Q: What does DFT (r2SCAN) give for AlSbO4 (#65)?
A: The formation energy is -2.3 eV per atom.

Task: estimate the DFT (r2SCAN) result for Ru2CsP2 (#139).
Answer: formation energy -0.7 eV per atom

Task: estimate the hybrid DFT (HSE06) result for VLiN2 (#122).
Answer: formation energy -0.9 eV per atom

Q: What does DFT (r2SCAN) give for Re8RuAl2Si3 (P4mm)?
A: The formation energy is -0.3 eV per atom.

Q: What does DFT (r2SCAN) give for Al3BeMg3Si2 (#189)?
A: The formation energy is 0.0 eV per atom.

Task: estimate the DFT (r2SCAN) result for In2La (#191).
Answer: formation energy -0.7 eV per atom

Task: estimate the r2SCAN+rVV10 result for Tl3OBr (#194).
Answer: formation energy -0.8 eV per atom

Task: estimate the r2SCAN+rVV10 result for BaPtH4 (P4/m).
Answer: formation energy -0.5 eV per atom

Task: estimate the DFT (PBE) result for PdIr2OsCe2 (#12).
Answer: formation energy -0.6 eV per atom

Task: estimate the DFT (r2SCAN) result for Ca4Ge3Si2O14 (P321).
Answer: formation energy -2.7 eV per atom

Task: estimate the DFT (r2SCAN) result for GaNaGeO4 (#82).
Answer: formation energy -2.0 eV per atom

Task: estimate the DFT (r2SCAN) result for Tl2ZnGeO4 (I-4).
Answer: formation energy -1.4 eV per atom

Q: What does DFT (r2SCAN) give for LuRb3F6 (#14)?
A: The formation energy is -3.5 eV per atom.

Q: What does DFT (PBEsol) give for BiPt3P (#99)?
A: The formation energy is -0.3 eV per atom.

Q: What does r2SCAN+rVV10 give for Sn2KI5 (#140)?
A: The formation energy is -0.8 eV per atom.

Q: What does DFT (r2SCAN) give for TiNb2 (P-3m1)?
A: The formation energy is 0.0 eV per atom.

Task: estimate the DFT (PBEsol) result for Au2SrNaP2 (#164).
Answer: formation energy -0.7 eV per atom

Task: estimate the DFT (r2SCAN) result for Al4DyLa (#216).
Answer: formation energy -0.5 eV per atom

Task: estimate the DFT (r2SCAN) result for RhMg2 (#139).
Answer: formation energy -0.4 eV per atom

Task: estimate the DFT (r2SCAN) result for RhK3Ge (#11).
Answer: formation energy -0.3 eV per atom

Task: estimate the r2SCAN+rVV10 result for Ti2CCl2 MXene.
Answer: formation energy -1.7 eV per atom

Q: What does optB86b-vdW give for rhombohedral Sb2Se3 (R-3m)?
A: The formation energy is -0.3 eV per atom.
In the lab, Sb2Se3 (Pnma) shows a formation enthalpy of -127.7 kJ/mol (298 K).

Task: estimate the DFT (r2SCAN) result for PrMgPd2 (P4/mmm).
Answer: formation energy -0.7 eV per atom

Task: estimate the HSE06+D3 result for KTaOBr4 (C2).
Answer: formation energy -1.7 eV per atom